First-principles data

Task: estimate the r2SCAN with HSE06 band edges result for the point defect Ta_Mg in normal spinel magnesium aluminate (dopant-favourable growth limit, (Δμ_Ta, Δμ_Mg) = (0, -1.84) eV with respect to the elements) (remark: not checked against measurements).
Answer: formation energy with Fermi level at valence band top (charge +2) -5.47 eV, formation energy with Fermi level at valence band top (charge +1) -0.93 eV, formation energy with Fermi level at valence band top (charge 0) 5.23 eV, formation energy with Fermi level at valence band top (charge -1) 12.05 eV and formation energy with Fermi level at valence band top (charge -2) 19.33 eV

Q: What does PBEsol on r2SCAN+rVV10 geometries give for a free-standing α-PbO₂-type (Pbcn) TiO₂(110) slab with 4 cation layers (top and bottom surfaces each with 2 HF added per 35 Å², Miller indices of the 4.5 × 5.5 × 4.9 Å cell) (remark: not checked against measurements; sensitive to the arrangement of H)?
A: The magnitude of the difference between its faces' vacuum levels is 0.00 eV.

Task: estimate the r²SCAN result for an O atom (bonded to 1 In and 2 Ga; to 2 In and 2 Ga without the defect; 2.14 Å from the defect) at an O vacancy (charge +2; the missing O was bonded to 2 In and 2 Ga; nearest metals Ga at 2.3 Å, Ga at 2.3 Å, In at 2.4 Å, In at 2.4 Å and In at 3.6 Å) in amorphous In-Ga-O with In:Ga = 2:1 (remark: such values missed their lab check; a learned potential made the glass; the sign means little, as η is near 1).
Answer: quadrupole coupling C_Q of ¹⁷O 4.19 MHz and field-gradient asymmetry η 0.97

Task: estimate the r2SCAN ΔSCF result for a Ga atom (neighbours O at 1.86, 1.89 and 1.93 Å; H at 1.53 Å; nearest metal Ga at 3.12 Å; 1.53 Å from the defect) at interstitial H (charge -1; as H on metal; nearest metals Ga at 1.5 Å, Ga at 2.7 Å, Ga at 2.8 Å, Ga at 2.9 Å and Ga at 3.1 Å) in amorphous In-Ga-O with In:Ga = 1:5 (remark: not checked against measurements; a learned potential made the glass; usually not the lowest form at this charge; without the cell's charged background, about 0.2 eV higher per unit of positive charge).
Answer: core-level Ga 2p binding-energy shift (relative to its element's mean in the defect-free film) -0.18 eV

Q: What does RPBE//rev-vdW-DF2 give for the reaction SiBrCl* → SiCl* + Br* on Sc/Si-terminated ScSi(010) (axes c < a < b) (remark: the saddle is mainly another motion than the bond's breaking)?
A: The activation barrier from the adsorbed reactant is 0.00 eV.

Task: estimate the HSE06 on r2SCAN geometries result for a Zn atom (bonded to 3 O; to 4 O without the defect; 3.00 Å from the defect) at an O vacancy holding two H (charge +2; as one H on metal and a hydroxyl; the missing O was bonded to 1 In and 3 Zn; nearest metals In at 1.9 Å, Zn at 2.2 Å, Zn at 2.2 Å, Zn at 2.3 Å and In at 3.3 Å) in amorphous In-Zn-O with In:Zn = 1:3 (remark: such values missed their lab check; a learned potential made the glass).
Answer: quadrupole coupling C_Q of ⁶⁷Zn 43.1 MHz

Task: estimate the CCSD(T)//ωB97X-D3(BJ) result for the gas-phase dissociative electron attachment e⁻ + Ni(EtCp)H → Ni(EtCp)⁻ + H (remark: not checked against measurements; a ground state's spin is unsure).
Answer: thermochemical threshold energy at 0 K 2.13 eV

Q: What does transition-state theory on HSE06-D3(BJ)//r2SCAN+rVV10 give for the reaction C2H5* + H* → C2H6(g) (recombinative desorption) at two top atoms that face each other across a trough (In-C2H5 and Sb-H) on otherwise uncovered (110) surface of InSb (cell cross-section 1.80 nm² parallel to the surface) (remark: r2SCAN+rVV10 missed its lab check on barriers)?
A: The log10 of the rate constant of crossing the barrier in s⁻¹ (300 °C) is 5.1, the log10 of the rate constant of crossing the barrier in s⁻¹ (400 °C) is 6.1 and the log10 of the rate constant of crossing the barrier in s⁻¹ (500 °C) is 6.9.

Task: estimate the RPBE result for the I–vacancy complex in Ni (Fm$\bar{3}$m) (ferromagnetic, vacancies in equilibrium, under 1 bar of I2, if no compound forms) (remark: not checked against measurements).
Answer: log10 of the solubility in I atoms per host atom (100 °C) -41.9, log10 of the solubility in I atoms per host atom (400 °C) -25.3 and log10 of the solubility in I atoms per host atom (800 °C) -17.5

Q: What does LAK on r2SCAN geometries give for an O atom (bonded to 1 Ga and 2 Zn; to 1 Ga and 3 Zn without the defect; 3.19 Å from the defect) at interstitial H (charge -1; as a hydroxyl; nearest metals Ga at 2.4 Å, Zn at 2.5 Å, Zn at 3.1 Å, Ga at 3.1 Å and Zn at 3.2 Å) in amorphous Ga-Zn-O with Ga:Zn = 2:1 (remark: such values missed their lab check; a learned potential made the glass; it may ionize in a larger cell; metals trap two of the electrons)?
A: The quadrupole coupling C_Q of ¹⁷O is 4.63 MHz.

Task: estimate the r²SCAN result for Au interstitial in a-HfO₂ (q = +2, ensemble mean over amorphous models, lowest-energy site in each) (remark: this method missed its lab check; a learned potential made the glass).
Answer: distance from Au to its nearest atom 1.99 Å

Q: What does rev-vdW-DF2 give for the reaction Hf(N(CH3)2)3(NH2)* → Hf(HN(CH3)2)(N(CH3)2)2(NH)* on Hf/N-terminated HfN(100) (remark: this method missed its lab check)?
A: The activation barrier from the adsorbed reactant is 1.48 eV.